Relaxed structures from a DFT study of Ge on Al's site at the threading mixed (a+c) dislocation in AlN (P63mc)

They can include metastable forms and reference structures, such as a clean host or a free molecule. Learned potentials proposed many of the starting structures, and made any amorphous part.

The defect in the dipole's cell (Al335GeN336, net moment 1 μB), relaxed in r2SCAN:
672
Lattice="18.421 -18.8895 1.8583 18.7425 18.8895 -2.6399 0 0 9.9566" pbc="T T T"
N 13.541 11.786 -1.685
N 22.889 11.66 -1.552
N 16.706 11.737 -1.468
Al 27.484 7.249 -1.419
N 19.828 11.697 -1.428
N 15.302 14.49 -1.356
Al 25.934 9.863 -1.279
N 21.55 14.378 -1.284
N 18.462 14.417 -1.247
Al 26.071 4.581 -1.053
Al 24.435 7.212 -1.087
Al 13.498 9.937 -1.141
Al 15.113 7.2 -0.994
Al 22.873 9.876 -1.006
Al 24.456 12.526 -1.027
N 17.303 17.147 -0.958
N 20.383 17.097 -0.974
Al 18.262 7.213 -0.883
Al 21.37 7.203 -0.913
Al 16.656 9.916 -0.938
Al 19.786 9.895 -0.893
Al 15.14 12.648 -0.927
Al 27.907 2.022 -0.756
Al 16.839 4.514 -0.794
Al 19.963 4.519 -0.767
Al 23.04 4.522 -0.843
Al 18.298 12.599 -0.794
Al 21.402 12.572 -0.826
Al 24.85 1.854 -0.668
Al 34.47 0.997 -0.634
Al 31.303 1.386 -0.574
Al 18.687 1.82 -0.574
Al 21.774 1.821 -0.598
Al 16.953 15.332 -0.598
Al 20.061 15.285 -0.577
Al 29.589 -0.53 -0.532
Al 23.591 -0.876 -0.377
Al 26.668 -0.803 -0.414
N 31.928 4.789 -0.343
Al 18.896 18.01 -0.273
Al 25.448 -3.569 -0.103
Al 9.439 0.45 -0.067
Al 33.392 3.727 -0.106
N 30.346 -4.305 -0.004
N 7.094 4.413 -0.01
Al 28.623 -3.456 0.079
Al 6.547 0.777 0.056
Al 3.488 0.868 0.063
Al 27.185 -6.253 0.194
Al 13.18 -3.679 0.231
N 28.947 4.726 0.283
N 8.836 7.098 0.311
Al 5.426 3.536 0.391
Al 30.541 3.884 0.508
N 10.376 4.268 0.486
N 27.427 7.281 0.461
N 10.408 9.915 0.472
Al 30.35 -6.135 0.559
N 8.712 -4.662 0.624
Al 8.618 3.43 0.606
N 25.889 9.896 0.606
Al 11.766 -6.367 0.699
Al 7.193 6.204 0.707
N 11.967 7.113 0.663
N 7.167 -7.269 0.782
N 26.051 4.568 0.825
N 24.411 7.217 0.799
N 13.522 9.937 0.777
N 32.648 -1.611 0.934
Al 29.015 6.442 0.868
N 15.129 7.188 0.919
N 22.847 9.892 0.886
N 24.404 12.568 0.861
Al 10.253 -9.012 0.963
Al 10.267 -3.873 0.988
N 13.682 4.409 0.969
N 23.052 4.507 1.05
N 18.272 7.206 1.021
N 21.367 7.201 0.983
Al 27.465 9.029 1.031
N 16.665 9.919 0.97
N 19.778 9.904 1.006
N 15.158 12.661 0.985
Al 32.252 -3.411 1.116
N 28.008 1.979 1.13
N 16.86 4.493 1.114
N 19.981 4.504 1.133
Al 10.363 6.12 1.051
N 18.284 12.618 1.109
N 21.368 12.598 1.07
Al 8.739 -6.41 1.193
N 5.813 -4.572 1.161
N 24.899 1.821 1.231
Al 11.938 8.966 1.208
N 29.583 -0.725 1.319
N 34.528 1.019 1.265
N 31.493 1.224 1.343
N 12.505 1.611 1.333
N 15.613 1.762 1.318
N 18.712 1.8 1.328
N 21.806 1.801 1.303
Al 25.983 6.357 1.296
N 20.012 15.319 1.323
N 16.912 15.353 1.308
Al 27.642 3.781 1.358
Al 13.559 6.254 1.425
Al 24.406 8.991 1.364
Al 13.529 11.765 1.376
N 7.791 -1.967 1.497
N 20.534 -0.907 1.538
N 23.62 -0.898 1.524
N 26.683 -0.843 1.507
Al 12.164 3.437 1.546
Al 22.932 6.307 1.541
Al 15.08 9.015 1.468
Al 22.906 11.656 1.536
N 4.72 -1.834 1.603
N 11.325 -1.327 1.635
N 14.359 -0.993 1.636
N 17.448 -0.917 1.572
Al 34.258 -0.804 1.613
Al 24.627 3.636 1.639
Al 16.718 6.312 1.602
Al 19.843 6.31 1.636
Al 18.224 9.01 1.585
Al 21.332 8.99 1.552
Al 16.697 11.719 1.602
N 18.85 18.051 1.626
N 22.319 -14.389 1.713
N 19.202 -14.339 1.725
Al 7.375 -3.747 1.723
N 22.345 -3.616 1.741
Al 15.327 3.581 1.722
Al 19.827 11.686 1.651
Al 15.284 14.444 1.708
N 19.249 -3.611 1.758
N 25.463 -3.592 1.808
Al 31.297 -0.557 1.806
N 9.413 0.483 1.795
Al 18.458 3.613 1.779
Al 21.558 3.612 1.755
N 33.371 3.755 1.766
Al 18.443 14.391 1.827
Al 21.536 14.357 1.799
Al 18.829 -17.977 1.947
N 16.152 -14.264 1.875
N 20.929 -11.687 1.873
N 24.078 -11.738 1.936
N 22.55 -9.021 1.94
N 20.943 -6.316 1.88
N 24.067 -6.322 1.924
N 16.179 -3.63 1.864
N 6.557 0.818 1.946
Al 23.394 0.923 1.943
Al 26.536 1.035 1.873
N 17.834 -11.641 1.965
N 19.431 -8.989 1.958
N 17.848 -6.302 1.96
Al 4.384 -3.643 1.977
N 28.577 -3.47 1.984
Al 14.132 0.835 2.013
N 3.51 0.896 1.962
Al 17.205 0.899 1.995
Al 20.294 0.908 1.979
Al 29.781 1.817 2.005
Al 33.064 1.958 2.032
N 16.349 -8.965 2.122
N 25.695 -9.031 2.066
N 27.215 -6.266 2.107
N 13.155 -3.753 2.098
Al 17.281 17.12 2.112
Al 20.356 17.073 2.101
Al 20.724 -15.297 2.214
N 14.778 -11.571 2.224
N 14.782 -6.332 2.179
Al 19.025 -1.8 2.213
Al 22.109 -1.797 2.189
Al 25.185 -1.768 2.206
Ge 28.294 -1.643 2.184
Al 11.173 0.522 2.181
Al 17.653 -15.256 2.291
Al 15.954 -1.821 2.284
Al 9.489 -1.496 2.336
Al 6.338 -1.018 2.279
Al 3.235 -0.924 2.334
N 5.449 3.573 2.298
Al 19.367 -12.581 2.448
Al 22.469 -12.619 2.427
N 13.269 -8.954 2.436
Al 20.815 -4.506 2.382
Al 23.925 -4.5 2.408
Al 12.904 -1.964 2.395
N 30.366 3.676 2.362
Al 20.981 -9.904 2.513
Al 19.406 -7.199 2.525
Al 22.506 -7.214 2.5
N 30.412 -6.144 2.487
Al 17.744 -4.502 2.454
N 8.633 3.436 2.497
Al 16.308 -12.53 2.624
N 11.722 -11.56 2.644
Al 17.898 -9.877 2.612
Al 24.103 -9.934 2.562
Al 25.644 -7.204 2.609
N 11.713 -6.33 2.579
Al 27.069 -4.432 2.559
N 7.222 6.224 2.616
Al 16.347 -7.194 2.688
Al 14.721 -4.545 2.651
Al 8.19 1.591 2.653
Al 5.107 1.742 2.658
Al 2.025 1.801 2.66
Al 31.921 4.573 2.734
Al 27.246 -9.951 2.761
N 10.199 -8.976 2.844
N 10.141 -3.65 2.759
N 28.959 6.364 2.752
Al 14.844 -9.834 2.867
Al 28.798 -7.126 2.878
N 27.422 8.99 2.914
Al 13.3 -12.428 3.019
Al 13.296 -7.194 3.002
N 32.189 -3.456 2.996
N 10.418 6.123 2.973
N 8.683 -6.351 3.073
Al 11.702 -4.543 3.095
Al 30.522 -4.355 3.136
Al 7.096 4.373 3.052
N 11.973 8.957 3.125
Al 11.785 -9.828 3.249
N 27.528 3.674 3.237
N 25.929 6.316 3.183
N 13.586 6.241 3.336
N 24.369 8.971 3.253
N 13.547 11.782 3.292
Al 10.259 -7.234 3.441
N 12.144 3.449 3.439
Al 29.095 4.622 3.425
N 22.891 6.282 3.436
Al 8.806 7.084 3.372
N 15.096 9.015 3.378
N 21.313 8.984 3.448
N 22.889 11.66 3.426
N 34.22 -0.769 3.509
N 24.558 3.592 3.53
N 16.714 6.299 3.507
N 19.819 6.294 3.536
N 18.221 9.01 3.488
Al 10.379 9.904 3.533
N 16.706 11.741 3.511
N 7.276 -3.66 3.589
N 15.305 3.561 3.629
Al 10.42 4.293 3.571
Al 27.487 7.242 3.554
N 19.827 11.699 3.55
N 15.304 14.502 3.624
Al 8.83 -4.617 3.742
N 31.28 -0.579 3.675
N 18.424 3.587 3.683
N 21.509 3.579 3.653
Al 11.949 7.121 3.723
Al 25.935 9.861 3.7
N 18.463 14.42 3.732
N 21.55 14.379 3.695
N 18.858 -17.95 3.848
N 23.339 0.88 3.844
N 26.445 0.954 3.77
N 29.584 1.368 3.83
Al 13.501 9.934 3.841
Al 7.213 -7.248 3.881
N 4.317 -3.597 3.869
N 14.105 0.8 3.909
N 17.169 0.865 3.894
N 20.25 0.873 3.88
N 33.037 2.036 3.918
Al 26.075 4.584 3.924
Al 24.437 7.212 3.891
Al 32.645 -1.663 4.01
Al 13.658 4.451 4.03
Al 15.114 7.2 3.985
Al 16.656 9.918 4.041
Al 22.873 9.876 3.973
Al 24.456 12.526 3.952
N 20.381 17.1 4.003
N 17.299 17.157 4.018
N 20.742 -15.269 4.117
N 18.985 -1.835 4.112
N 22.073 -1.832 4.091
N 25.171 -1.798 4.103
N 28.248 -1.65 4.065
N 11.154 0.554 4.056
Al 23.043 4.522 4.135
Al 18.263 7.213 4.095
Al 21.37 7.203 4.065
Al 19.786 9.896 4.085
Al 15.141 12.652 4.055
N 17.66 -15.228 4.188
N 15.912 -1.861 4.181
N 9.43 -1.384 4.239
N 6.28 -0.963 4.182
N 3.18 -0.878 4.235
Al 27.907 2.034 4.202
Al 16.84 4.514 4.184
Al 19.964 4.518 4.211
Al 18.298 12.601 4.185
Al 21.402 12.572 4.152
N 19.366 -12.561 4.345
N 22.482 -12.595 4.33
Al 5.827 -4.593 4.258
N 17.702 -4.532 4.349
N 20.79 -4.528 4.282
N 23.924 -4.518 4.316
N 12.884 -2.02 4.274
Al 31.445 1.206 4.335
Al 24.859 1.855 4.302
N 20.976 -9.894 4.413
N 19.382 -7.207 4.422
N 22.5 -7.219 4.404
Al 34.495 0.981 4.351
Al 12.505 1.675 4.404
Al 15.595 1.792 4.392
Al 18.688 1.819 4.404
Al 21.778 1.82 4.379
Al 16.956 15.338 4.385
Al 20.063 15.286 4.402
N 16.289 -12.517 4.513
N 17.875 -9.872 4.505
N 24.115 -9.926 4.47
N 25.658 -7.21 4.522
N 14.66 -4.582 4.535
N 27.114 -4.446 4.474
Al 29.588 -0.47 4.455
N 8.139 1.655 4.544
Al 17.374 -17.042 4.573
N 16.302 -7.213 4.578
Al 7.737 -2.04 4.597
Al 17.429 -0.894 4.65
Al 20.51 -0.889 4.615
Al 23.589 -0.875 4.605
Al 26.643 -0.777 4.601
N 1.98 1.844 4.56
N 5.065 1.789 4.557
N 31.827 4.647 4.616
N 27.273 -9.959 4.677
Al 4.688 -1.866 4.681
Al 11.293 -1.21 4.731
Al 14.344 -0.952 4.713
Al 18.897 18.012 4.708
Al 19.235 -14.373 4.807
Al 22.338 -14.418 4.787
N 14.796 -9.861 4.755
N 28.831 -7.144 4.795
Al 19.235 -3.596 4.837
Al 22.327 -3.6 4.816
N 13.235 -12.51 4.897
N 13.238 -7.228 4.886
Al 25.453 -3.563 4.884
Al 9.439 0.451 4.911
Al 33.39 3.701 4.861
Al 16.192 -14.318 4.964
Al 24.071 -11.751 5.005
Al 17.859 -11.663 5.05
Al 20.94 -11.701 4.951
Al 19.437 -8.991 5.039
Al 22.542 -9.019 5.014
Al 17.849 -6.295 5.045
Al 20.932 -6.306 4.958
Al 24.048 -6.308 4.997
N 11.618 -4.626 4.964
N 30.384 -4.315 4.989
Al 16.177 -3.606 4.95
Al 6.547 0.778 5.035
Al 3.489 0.868 5.042
N 7.093 4.413 4.968
N 11.737 -9.868 5.131
Al 25.673 -9.031 5.133
Al 28.658 -3.512 5.12
Al 16.366 -8.979 5.213
Al 27.188 -6.256 5.178
Al 13.18 -3.68 5.21
Al 14.812 -11.637 5.325
N 10.202 -7.271 5.32
Al 14.8 -6.318 5.275
N 28.98 4.631 5.291
N 8.836 7.098 5.29
Al 5.425 3.537 5.369
N 27.434 7.254 5.431
N 10.407 9.913 5.45
Al 13.309 -8.98 5.531
N 10.375 4.267 5.464
Al 30.36 -6.154 5.553
N 8.712 -4.662 5.603
Al 8.618 3.43 5.584
N 11.967 7.113 5.641
N 25.894 9.886 5.583
Al 11.783 -11.617 5.746
Al 11.765 -6.367 5.679
Al 30.542 3.838 5.711
Al 7.193 6.204 5.685
N 7.167 -7.27 5.761
N 26.055 4.558 5.805
Al 29.014 6.398 5.84
N 24.415 7.212 5.778
N 13.522 9.939 5.757
N 24.407 12.564 5.839
Al 10.254 -9.013 5.944
N 32.648 -1.589 5.915
N 13.682 4.409 5.948
N 15.129 7.189 5.897
N 16.664 9.921 5.948
N 22.849 9.89 5.864
Al 10.267 -3.873 5.968
N 23.05 4.507 6.027
Al 10.363 6.12 6.029
N 18.272 7.207 5.999
N 21.367 7.201 5.961
Al 27.47 9.009 6.006
N 19.778 9.905 5.985
N 21.369 12.598 6.048
N 15.155 12.667 5.962
N 5.813 -4.572 6.139
Al 32.265 -3.401 6.124
N 27.934 1.938 6.079
N 16.86 4.493 6.092
N 19.98 4.504 6.111
N 18.283 12.62 6.087
Al 8.74 -6.411 6.172
N 31.411 1.379 6.218
N 24.881 1.82 6.204
Al 11.938 8.967 6.186
N 29.561 -0.579 6.31
N 34.486 1.038 6.257
N 12.505 1.61 6.312
N 15.612 1.762 6.296
N 18.71 1.8 6.306
N 21.8 1.8 6.281
Al 25.986 6.347 6.278
Al 24.408 8.987 6.342
N 20.011 15.32 6.302
N 16.907 15.358 6.288
Al 27.621 3.731 6.356
Al 13.559 6.255 6.403
Al 15.079 9.017 6.446
Al 13.522 11.774 6.355
N 17.326 -16.998 6.473
N 7.79 -1.966 6.476
N 20.532 -0.908 6.516
N 23.613 -0.901 6.504
N 26.674 -0.839 6.487
Al 12.164 3.437 6.525
Al 22.932 6.306 6.519
Al 21.333 8.99 6.53
Al 22.907 11.654 6.514
N 4.719 -1.834 6.582
N 11.323 -1.329 6.613
N 14.358 -0.995 6.615
N 17.446 -0.919 6.551
Al 34.264 -0.793 6.607
Al 24.621 3.633 6.617
Al 16.718 6.312 6.58
Al 19.843 6.311 6.614
Al 18.223 9.011 6.563
Al 16.694 11.723 6.58
Al 19.826 11.687 6.629
N 18.851 18.051 6.605
N 22.318 -14.389 6.691
N 19.198 -14.34 6.704
Al 7.375 -3.747 6.701
N 19.249 -3.614 6.737
N 22.348 -3.619 6.72
Al 15.326 3.581 6.7
Al 21.556 3.611 6.733
N 33.367 3.794 6.734
Al 15.266 14.454 6.688
N 16.178 -3.633 6.843
N 25.476 -3.594 6.788
Al 31.32 -0.515 6.764
N 9.413 0.483 6.773
Al 18.457 3.613 6.757
Al 18.439 14.392 6.806
Al 21.536 14.357 6.778
Al 18.835 -17.979 6.927
N 16.138 -14.273 6.851
N 20.928 -11.687 6.851
N 24.077 -11.738 6.914
N 17.828 -11.646 6.942
N 19.428 -8.992 6.936
N 22.548 -9.021 6.918
N 17.844 -6.307 6.939
N 20.941 -6.317 6.858
N 24.067 -6.323 6.902
N 6.556 0.818 6.924
N 3.506 0.897 6.94
Al 23.382 0.92 6.922
Al 26.481 1.001 6.872
Al 29.55 1.32 6.878
N 25.694 -9.031 7.044
Al 4.385 -3.643 6.956
N 28.654 -3.49 6.998
Al 14.132 0.834 6.992
Al 17.204 0.898 6.973
Al 20.29 0.907 6.958
Al 33.012 2.012 7.039
N 16.34 -8.979 7.102
N 27.216 -6.269 7.085
N 13.154 -3.756 7.077
Al 17.28 17.123 7.097
Al 20.357 17.073 7.08
Al 20.723 -15.297 7.192
N 14.758 -11.612 7.207
N 14.779 -6.338 7.158
Al 19.024 -1.802 7.191
Al 22.108 -1.8 7.169
Al 25.198 -1.764 7.181
Al 28.293 -1.643 7.179
Al 11.173 0.522 7.159
Al 17.65 -15.258 7.269
Al 15.953 -1.823 7.263
Al 9.488 -1.493 7.314
Al 6.338 -1.018 7.257
Al 3.234 -0.924 7.313
N 5.448 3.572 7.276
Al 19.365 -12.582 7.425
Al 22.468 -12.619 7.405
N 13.264 -8.969 7.414
Al 17.743 -4.506 7.433
Al 20.817 -4.508 7.36
Al 23.933 -4.5 7.387
Al 12.903 -1.966 7.373
Al 20.98 -9.904 7.491
Al 24.102 -9.934 7.54
Al 19.405 -7.2 7.503
Al 22.506 -7.214 7.478
N 30.407 -6.15 7.468
Al 27.104 -4.423 7.536
N 8.633 3.436 7.475
N 30.414 3.746 7.488
Al 16.308 -12.54 7.607
N 11.717 -11.594 7.62
Al 17.896 -9.881 7.591
Al 25.645 -7.202 7.589
N 11.714 -6.337 7.557
Al 14.72 -4.549 7.629
Al 8.189 1.591 7.631
Al 5.105 1.742 7.636
Al 2.02 1.802 7.639
N 7.222 6.224 7.595
Al 27.245 -9.952 7.739
Al 16.344 -7.202 7.666
N 10.142 -3.655 7.74
N 28.949 6.388 7.715
Al 14.834 -9.857 7.844
N 10.203 -8.991 7.824
Al 31.961 4.65 7.769
Al 28.797 -7.129 7.858
N 27.419 8.993 7.889
Al 13.279 -12.5 7.976
Al 13.295 -7.205 7.98
N 32.166 -3.446 7.984
Al 7.096 4.373 8.03
N 10.418 6.123 7.951
N 8.685 -6.358 8.051
Al 11.702 -4.549 8.074
Al 30.442 -4.319 8.07
N 11.972 8.957 8.103
Al 11.786 -9.853 8.229
N 27.515 3.657 8.218
N 25.93 6.315 8.165
N 24.369 8.971 8.231
N 13.585 6.241 8.314
Al 8.806 7.084 8.35
Al 10.261 -7.244 8.419
N 12.144 3.449 8.417
Al 29.058 4.649 8.391
N 22.89 6.281 8.414
N 15.095 9.016 8.357
N 21.313 8.983 8.426
N 34.229 -0.758 8.494
N 24.552 3.59 8.509
Al 10.42 4.293 8.549
N 16.713 6.299 8.485
N 19.818 6.294 8.514
N 18.221 9.009 8.466
Al 10.378 9.905 8.511
N 7.277 -3.662 8.567
N 31.307 -0.493 8.626
N 15.304 3.561 8.607
N 21.507 3.579 8.632
Al 8.831 -4.622 8.72
N 29.458 1.222 8.727
N 18.423 3.588 8.661
Al 11.948 7.121 8.701
N 18.846 -17.947 8.828
N 4.317 -3.598 8.847
N 23.332 0.88 8.824
N 26.423 0.951 8.775
Al 7.216 -7.255 8.858
N 14.105 0.8 8.887
N 17.169 0.865 8.872
N 20.247 0.873 8.859
N 33.005 2.068 8.917
Al 32.633 -1.613 8.997
N 11.154 0.554 9.034
Al 13.658 4.451 9.009
N 20.741 -15.269 9.095
N 18.985 -1.834 9.09
N 22.072 -1.833 9.071
N 25.166 -1.802 9.086
N 28.238 -1.712 9.061
N 17.657 -15.224 9.164
Al 5.828 -4.596 9.236
N 15.913 -1.86 9.159
N 9.43 -1.385 9.217
N 6.28 -0.964 9.16
N 3.18 -0.879 9.213
N 19.368 -12.56 9.322
N 22.482 -12.595 9.308
N 17.703 -4.53 9.326
N 20.789 -4.528 9.26
N 23.917 -4.522 9.293
N 12.884 -2.019 9.252
N 20.977 -9.895 9.391
N 24.114 -9.927 9.448
N 19.383 -7.206 9.4
N 22.499 -7.22 9.382
N 27.096 -4.459 9.446
Al 12.505 1.675 9.382
Al 15.595 1.792 9.371
N 16.296 -12.507 9.493
N 17.878 -9.869 9.483
N 25.655 -7.213 9.502
N 14.661 -4.581 9.513
N 8.139 1.654 9.522
N 1.978 1.844 9.537
N 5.065 1.789 9.535
Al 17.358 -17.034 9.556
N 16.305 -7.208 9.554
Al 7.738 -2.042 9.575
Al 17.429 -0.893 9.628
Al 20.51 -0.888 9.593
N 27.273 -9.96 9.656
N 14.802 -9.846 9.727
Al 4.689 -1.867 9.659
Al 11.294 -1.21 9.709
Al 14.344 -0.951 9.691
Al 19.234 -14.372 9.786
Al 22.338 -14.418 9.765
N 13.247 -12.472 9.848
N 28.826 -7.146 9.775
Al 19.235 -3.595 9.815
Al 22.325 -3.6 9.793
Al 16.197 -14.307 9.946
Al 20.941 -11.7 9.929
N 13.24 -7.225 9.863
Al 20.933 -6.305 9.936
N 11.619 -4.626 9.943
Al 16.177 -3.605 9.928
Al 24.071 -11.751 9.983
Al 17.864 -11.658 10.031
Al 19.44 -8.989 10.017
Al 22.542 -9.019 9.992
Al 17.851 -6.292 10.022
Al 24.047 -6.309 9.974
N 11.739 -9.862 10.109
Al 25.673 -9.032 10.111
Al 16.371 -8.971 10.189
Al 14.818 -11.615 10.296
N 10.202 -7.269 10.298
Al 14.801 -6.316 10.251
Al 13.311 -8.976 10.508
Al 11.784 -11.612 10.72
N 17.32 -16.993 11.451
